Simulation summary

According to r2SCAN+rVV10, the reaction Hf-O + NH3 → Hf-NH2 + H-O of one molecule with one Hf-O bond in non-crystalline HfSiO4 (attack at the Hf of one HfO6 unit, on a typical 2.07 Å bond whose leaving O is linked to 1 Si and 2 Hf at 100° and 141° to it) (remark: a learned potential made the glass; the attacked bond doesn't fully break) has a zero-point energy (ZPE) contribution to the transition state energy, referenced to the isolated molecule and the empty glass of 0.03 eV.
At the transition-state theory on ωB97M-V//r2SCAN+rVV10 level, H2 adsorbed on methylated amorphous SiO2 (a model of SiOCH), with 2.8 Si-CH3 and 1.4 OH per nm², carrying the product of O-H* + Ru(PhEt)(Et-chd) → O-Ru(PhEt)(Et-chd·H)* (in-plane cell area 1.45 nm²) (remark: not checked against measurements; one patch of a glass that a learned potential made; the slab may have a lower form) shows a log10 of the molecular desorption rate constant in s⁻¹ at 150 °C of 12.0, a log10 of the molecular desorption rate constant in s⁻¹ at 250 °C of 11.9, a log10 of the molecular desorption rate constant in s⁻¹ at 350 °C of 11.9 and a log10 of the molecular desorption rate constant in s⁻¹ at 450 °C of 11.8.
According to r2SCAN, an O atom (bonded to 1 In, 1 Ga and 2 Zn; 3.45 Å from the defect) at an O vacancy holding one H (charge -1; as H on metal; the missing O was bonded to 2 In and 1 Ga; nearest metals In at 1.4 Å, In at 2.1 Å, Ga at 2.7 Å, Ga at 3.2 Å and Zn at 3.2 Å) in amorphous InGaZnO4 with a low mass density of 5.53 g cm⁻³ (remark: such values missed their lab check; a learned potential made the glass; it may ionize in a larger cell; metals trap two of the electrons, and in HSE06 such forms are almost never as stable as charge +1) has a C_Q(¹⁷O) of 3.20 MHz and an EFG asymmetry parameter η of 0.62.
At the ωB97M-V//ωB97X-D3(BJ) level, electron-impact ion-pair formation from gas-phase InCl2(OCH2CF3) giving InCl(OCH2CF3)⁺ and Cl⁻ (remark: not checked against measurements) shows a thermodynamic threshold (T = 0 K) of 7.86 eV.